{"compound": "native oxide of Co metal (wurtzite CoO(0001) model, 5.7 bridging OH groups per nm²)", "system": "tricarbonyl(trimethylenemethane)ruthenium adsorbed on a full inhibitor layer of acetylacetone (enol) (bound by Hacac + OH* → C5H7O2* + H2O; 2.8 per nm²), 1.40 nm² surface unit cell, gas-phase pressure of 10 Pa", "method": "transition-state theory on HSE06-D3(BJ)//r2SCAN+rVV10", "remark": "not checked against measurements; with estimated vibrations", "log10 of the equilibrium fractional coverage by the intact molecule at 250 °C, ignoring reactions": -9.4}
{"compound": "amorphous SiO2 with a surface OH density of 4.1 nm⁻²", "system": "Si atom (in Cl4Si2; bonded to Cl and Si, and to 2 O of the surface) of the adsorbed product of the step O-H* + O-Si(SiCl3)Cl2* → (O)2Si(SiCl3)Cl* + HCl (earlier: Si2Cl6 binds at O-H and loses Cl as HCl; SiCl3 = trichlorosilyl), adsorbate coverage of 0.69 per nm²", "method": "PBEsol ΔSCF on r2SCAN+rVV10 geometries", "remark": "not checked against measurements; one small patch, and a learned potential made the glass; the surface is metastable, as it has a lower form; the product may have lower forms", "chemical shift ΔE_b of the silicon 2p3/2 binding energy relative to silicon bonded to 3 chlorine atoms and to silicon in Si2Cl6 vapour [eV]": -0.69}
{"compound": "tetragonal P42/nmc Hf0.5Zr0.5O2 with Sr substituting 6.25% of the cation sites and charge-compensating vacancies on 3.12% of the O sites", "system": "zero pressure, one Hf15Zr15Sr2O62 SQS", "method": "DFT-LDA", "remark": "the same calculation in r2SCAN+rVV10 missed its lab check; the tetragonal cell is distorted, and is tetragonal only on average", "ΔE relative to the polar Pca2_1 phase [meV per formula unit]": -31.8}
{"compound": "zinc blende SiGe", "system": "B–H defect pair (B_Ge–H_i), an ordered alloy, charge 0, C3v symmetry, local vibrational mode: the 5th highest of 6, 2-fold degenerate, in a phonon gap", "method": "r²SCAN", "remark": "its lab check passed, but had no case like this", "H→D isotope shift of the defect's harmonic vibrational frequency [1/cm]": -8.5, "harmonic H/D frequency ratio with the defect's H replaced by D": 1.031, "harmonic vibrational frequency shift on substituting ¹⁰B for the defect's ¹¹B [1/cm]": 1.6}
{"compound": "Si–Si bond-breaking reaction between HF2⁻ and SiH2(OH)-Si(GeH3)3, a cluster model for SiGe, in water", "system": "extra explicit waters: 3, etchant: 1 M, mechanism: associative", "method": "ωB97M-V/C-PCM//B3LYP-D4", "remark": "this method missed its lab check", "Gibbs free energy change from the separated reactants to the product complex at 25 °C [kJ/mol]": -85.7}
{"compound": "aqueous cleavage of the Si-C bond of Si(OH)3-CH2OH (a cluster model of a low-k film, as made or after a plasma) by F⁻", "system": "extra explicit waters: 3, etchant: 1 M, mechanism: associative", "method": "r2SCAN-D4/SMD//B3LYP-D4", "remark": "this method missed its lab check", "relative Gibbs energy of the pre-reactive complex (25 °C, separated reactants as zero) [kJ/mol]": 1.0, "free energy of the Si–F bond-forming transition state TS1 relative to the isolated reactants at 25 °C [kJ/mol]": 30.1, "ΔG(separated reactants → intermediate adduct) at 25 °C [kJ/mol]": 18.6, "Gibbs energy of the Si–C cleavage/H-transfer transition state (TS2) at 25 °C measured from the reactants at infinite separation [kJ/mol]": 129.1, "Gibbs free energy change from the separated reactants to the product complex at 25 °C [kJ/mol]": -101.5}
{"compound": "amorphous HfO2 with a surface OH density of 6.7 nm⁻²", "system": "surface O atom (bonded to 2 H and Hf; donating 2 H bonds to O; 1.4 Å below the adsorbate-free surface's top heavy atom) beside intact adsorbed CF3COOH, adsorbate coverage of 0.84 per nm²", "method": "HSE06 ΔSCF on r2SCAN+rVV10 geometries", "remark": "its lab check passed, but had no case like this; one small patch, and a learned potential made the glass; at best metastable, as a reacted form is lower; a bond of the surface opens", "oxygen 1s ionisation energy referred to the adsorbate-free surface's vacuum level after calibration against a single measured line [eV]": 537.51, "oxygen 1s core-electron binding energy shift (ΔCEBE) from the same level in the substrate [eV]": 3.16}
{"compound": "Pca2₁ HfO2 with 9.38% Sr on cation sites, compensated by vacancies on 4.69% of O sites", "system": "σ = 0, Hf29Sr3O61 SQS (one configuration), monodomain, direction 1 = longest axis, direction 3 = +P defined from the fluorite structure", "method": "r²SCAN", "remark": "not checked against measurements; the polar phase is strongly distorted; functionals disagree widely", "e33 piezoelectric coefficient [C/m²]": -0.62}
{"compound": "bare silicon (001) surface with a 2×1 reconstruction", "system": "band of the antisymmetric C-H stretch of CH3 bonded to Si (2 modes per cell) at the reacting site after the step SiH3CH3(g) → SiH2CH3* + H* (at neighbouring atoms of two dimers in one row (bare Si and bare Ge)), cell area 2.4 nm²", "method": "r2SCAN+rVV10", "remark": "the product may have lower forms", "ν̃_harm of the band's lowest-wavenumber component [1/cm]": 3091, "highest harmonic frequency in the band [1/cm]": 3103}
{"compound": "H_O (one H on an O site) in amorphous In-Ga-Zn oxide with In:Ga:Zn = 4:1:1", "system": "average over sites", "method": "DD-PBE0", "remark": "a learned potential made the glass; not checked against measurements; leaves out sites that trap nothing, so probably too deep for the whole film; some of its traps are shallow in r2SCAN, and may ionise in a larger cell", "transition level ε(+/−) measured down from the CBM [eV]": -0.65, "position of the +1/-1 charge-state transition below the conduction band bottom, once each charge state has taken any downhill hop [eV]": -0.72}
{"compound": "cubic Ru", "space_group": "#225", "system": "(111) coherent twin boundary", "method": "r²SCAN", "remark": "not checked against measurements", "fault energy per unit area [mJ/m²]": -252, "unrelaxed fault energy [mJ/m²]": -188}
{"compound": "β-Si3N4(0001) surface with 6.0 NH2 and 6.0 NH groups per nm²", "system": "Si atom (in Cl5Si2; bonded to 3 Cl and Si) of the adsorbed product of the step N-H* + Si2Cl6 → N-Si(SiCl3)Cl2* + HCl (SiCl3 = trichlorosilyl), adsorbate coverage of 0.67 per nm²", "method": "r2SCAN ΔSCF on r2SCAN+rVV10 geometries", "remark": "not checked against measurements; the product may have lower forms", "chemical shift ΔE_b of the silicon 2p3/2 binding energy relative to silicon bonded to 3 chlorine atoms and to silicon in Si2Cl6 vapour [eV]": -1.76, "Si 2p3/2 chemical shift in the initial-state approximation, referenced to silicon bonded to 3 Cl and one Si in the free Si2Cl6 molecule [eV]": -0.92, "Si 2p3/2 BE shift due to final-state effects (ref. Si bound to 3 Cl and Si in Si2Cl6 vapour) [eV]": -0.84}
{"compound": "monoclinic ZrO2", "space_group": "#14", "system": "Re replacing Zr, total magnetic moment 2 μB for q = +1 and 3 μB for q = 0", "method": "HSE", "transition level ε(+/0) measured from the VBM [eV]": 2.96, "transition level ε(+/0) measured down from the CBM [eV]": 2.33}
{"compound": "gas-phase ion-pair process e⁻ + AlH2(SH) → AlH2⁺ + SH⁻ + e⁻", "method": "CCSD(T)//ωB97X-D3(BJ)", "remark": "not checked against measurements", "thermodynamic threshold energy at 0 K [eV]": 8.97}
{"compound": "Cl in place of one Si atom in the top plane of the Si/Ti-terminated C54-TiSi2(131) surface", "system": "lattice parameters a < b < c, Cl moves off the lattice site on relaxation", "method": "rev-vdW-DF2", "remark": "this method missed its lab check on pure metals", "E_f(Cl_Si) vs. HCl(g) − 0.5 H2(g) and solid Si [eV]": -1.62, "segregation energy E_seg with respect to the same type of site at a depth of 4.6 Å (negative if this site is favoured) [eV]": -3.17}
{"compound": "amorphous InGaZnO4 of low density (4.75 g/cm³)", "system": "O atom (bonded to 3 In and 1 Zn; 3.46 Å from the defect) at an O vacancy (charge 0; the missing O was bonded to 1 In, 1 Ga and 1 Zn; nearest metals In at 1.7 Å, Ga at 1.7 Å, Zn at 2.4 Å, Ga at 3.0 Å and Zn at 3.7 Å)", "method": "LAK on r2SCAN geometries", "remark": "such values missed their lab check; a learned potential made the glass; the sign means little, as η is near 1", "C_Q(¹⁷O) [MHz]": -2.37}
{"compound": "TiO2(001) (anatase, hydroxylated, terminal OH at 4.7 nm⁻²)", "system": "C atom (in C2H5Zn; bonded to 2 H, C and Zn) of the adsorbed product of the step O-H* + ZnEt2 → O-ZnEt* + C2H6, adsorbate coverage of 0.78 per nm²", "method": "r2SCAN ΔSCF on r2SCAN+rVV10 geometries", "remark": "its lab check passed, but had no case like this; the real surface's full reconstruction is left out; the product may have lower forms", "carbon 1s ionisation energy referred to the adsorbate-free surface's vacuum level after calibration against a single measured line [eV]": 288.89}
{"compound": "•C≡Si3 defect near the interface of SiO2 on polar-face 4H-SiC in model 2", "system": "distance from interface 2 0.9 Å, within 4H-SiC, (000-1) C-face in contact with SiO2", "method": "r²SCAN", "remark": "one site in one model; the same calculation in HSE06 failed its lab check", "Fermi level above the 4H-SiC VBM at which charge states 0 and -1 have equal formation energy [eV]": 1.32}
{"compound": "gaseous NbFCl3", "system": "name: trichlorofluoroniobium", "method": "binary-encounter-Bethe (BEB) theory on Hartree-Fock orbitals with an ωB97M-V threshold", "remark": "not checked against measurements; Hartree-Fock's electronic state may differ from DFT's", "electron-impact ionization rate constant (Maxwellian EEDF, T_e = 2 eV) [m³/s]": 2.3e-16, "electron-impact ionization rate constant (Maxwellian EEDF, T_e = 3 eV) [m³/s]": 2e-15, "electron-impact ionization rate constant (Maxwellian EEDF, T_e = 5 eV) [m³/s]": 1.5e-14, "electron-impact ionization rate constant (Maxwellian EEDF, T_e = 10 eV) [m³/s]": 8.4e-14}
{"compound": "clean copper (111) surface", "system": "reaction [C4H10O3P]* + Ru(tmm)(CO)3 → [C4H10O3P]Ru(tmm)(CO)2* + CO (Ru(tmm)(CO)3 = tricarbonyl(trimethylenemethane)ruthenium) at a full inhibitor layer of butylphosphonic acid (bound by BuPO3H2 → PC4H10O3* + ½ H2; 5.4 per nm²), 1.48 nm² surface unit cell, gas-phase pressure of 10 Pa", "method": "transition-state theory on rev-vdW-DF2//r2SCAN+rVV10", "remark": "not checked against measurements; from a constrained structure, not a true saddle; with estimated vibrations", "log10 of the forward rate constant from the adsorbed state (s⁻¹) at 250 °C": -41.0}
{"compound": "amorphous oxide of In and Zn in the atomic ratio 1:3", "system": "O atom (bonded to 4 Zn at 1.89 to 1.96 Å), quenched sample no. 4, free of defects", "method": "HSE06 on r2SCAN geometries", "remark": "such values missed their lab check; a learned potential made the glass", "C_Q(¹⁷O) [MHz]": -0.78}
{"compound": "gaseous ZrCpBr⁻", "system": "quartet, anion of: bromo(cyclopentadienyl)zirconium", "method": "B2GP-PLYP-D3(BJ)//ωB97X-D3(BJ)", "remark": "the doublet is spin-contaminated, so the true gap may differ much; a ground state's spin is unsure", "electronic energy of the doublet relative to the quartet [eV]": 0.08}
{"compound": "clean platinum (111) surface", "system": "reaction Mo(MeCp)(CO)2(NO) → C8H6MoNO3* + H* (by C-H scission; Mo(MeCp)(CO)2(NO) = dicarbonyl(methylcyclopentadienyl)(nitrosyl)molybdenum), 1.07 nm² supercell", "method": "optB88-vdW//r2SCAN+rVV10", "remark": "r2SCAN+rVV10 missed its lab check on barriers; its electronic state is in doubt", "activation barrier relative to the adsorbed state [eV]": 0.93, "transition-state energy relative to the separated reactants [eV]": -1.81}
{"compound": "I/Ir(111) with 5.2 I atoms nm⁻² adsorbed on the originally clean surface", "system": "0.76 nm² surface cell", "method": "r2SCAN+rVV10", "remark": "this method missed its lab check on level shifts", "electronic work function [eV]": 4.04, "ΔWF vs. unmodified surface [eV]": -1.61}
{"compound": "ABC-type thermal ALD of Rh on Rh(111) (A = Rh(acac)3, B = O2, C = H2)", "system": "doses: 10 Pa for 2 s then 100 Pa for 10 s then 100 Pa for 10 s, with 5 s purges, acac: acetylacetonate", "method": "a mean-field microkinetic model on rev-vdW-DF2 (worse than guessing on published processes)", "remark": "this model missed its lab check; the model has no sink for the precursor's carbon, so any that stays limits growth; no growth of Rh; that may be false, as this functional puts deposition too far uphill", "net GPC (Rh, 100 °C) [atoms/nm²]": 0.017}
{"compound": "alpha-W", "method": "TASK", "remark": "not checked against measurements", "total Fermi surface area, summed over both spins [Å⁻²]": 33.5, "Fermi velocity averaged over the Fermi surface [×10⁵ m/s]": 10.8, "N(E_F) [states/(eV atom)]": 0.341}
{"compound": "MgO", "space_group": "Fm-3m", "system": "vacancy of Mg next to interstitial H, in its lowest form at each charge", "method": "HSEsol", "remark": "the supercell may bias an open shell's anisotropy; not checked against measurements", "lowest (most negative or least positive) strain derivative of the formation energy among defect orientations, (001) biaxial tension, charge state +1, Fermi level at the valence band maximum [meV/%]": -69, "max. slope of formation energy vs. (001) biaxial tensile strain across orientational variants of the defect, q = +1, E_F = VBM [meV/%]": -14, "strain derivative of the defect formation energy for uniaxial stress along [110] (tensile strain positive), charge state +1, E_F at the VBM, minimum over defect orientations [meV/%]": -32, "max. dE_f/dε over orientations (uniaxial stress ∥ [110], tensile ε > 0, q = +1, E_F = E_VBM) [meV/%]": 0}
{"compound": "amorphous oxide of In and Zn in the atomic ratio 5:1", "system": "O atom (bonded to 1 In and 3 Zn; 2.91 Å from the defect) at interstitial H (charge +1; as a hydroxyl; nearest metals Zn at 2.2 Å, In at 2.5 Å, In at 2.5 Å, Zn at 2.7 Å and In at 2.8 Å)", "method": "r²SCAN", "remark": "not checked against measurements; a learned potential made the glass; without the cell's charged background, about 0.2 eV higher per unit of positive charge; with the core hole its sign may differ", "initial-state O 1s binding energy relative to the average for oxygen in the defect-free film [eV]": -0.04, "initial-state oxygen 1s core-electron binding energy minus that of the same atom without the defect [eV]": 0.24}
{"compound": "gaseous GeI⁻", "system": "triplet, anion of: iodogermylidyne radical", "method": "ωB97X-D3(BJ)", "Hirshfeld charge of the germanium atom [e]": -0.54, "Hirshfeld charge of the iodine atom [e]": -0.46, "unpaired spin population on germanium from Hirshfeld analysis": 1.83, "unpaired spin population on iodine from Hirshfeld analysis": 0.17}
{"compound": "wurtzite Zn0.67Mg0.33O with Ti on 2.08% of the cation sites and compensating vacancies on 2.08% of the cation sites", "system": "stress-free, one quasi-random Zn30Mg16TiO48 cell, single domain", "method": "r2SCAN+rVV10", "frozen-ion piezoelectric constant e33 [C/m²]": -0.47, "e33^int [C/m²]": 1.96, "elastic constant C33 without internal-strain relaxation [GPa]": 284}
{"compound": "reaction TaI5(g) + 2 SiHCl3(g) + 9/2 H2(g) → TaSi2(s) + 6 HCl(g) + 5 HI(g)", "method": "r2SCAN+rVV10//rev-vdW-DF2", "remark": "this method missed its lab check, putting depositions too far uphill", "reaction energy without zero-point or thermal corrections [eV]": 6.82, "reaction Gibbs energy at 200 °C with all gaseous species at partial pressures of 1 bar [eV]": 4.24, "reaction Gibbs energy at 300 °C with all gaseous species at partial pressures of 1 bar [eV]": 3.74, "reaction Gibbs energy at 400 °C with all gaseous species at partial pressures of 1 bar [eV]": 3.25}
{"compound": "the gas-phase dissociative electron attachment e⁻ + GaMe3(AsH3) → GaMe3⁻ + AsH3", "method": "PBE0-D3(BJ)//ωB97X-D3(BJ)", "remark": "not checked against measurements", "thermodynamic threshold energy at 0 K [eV]": 0.39}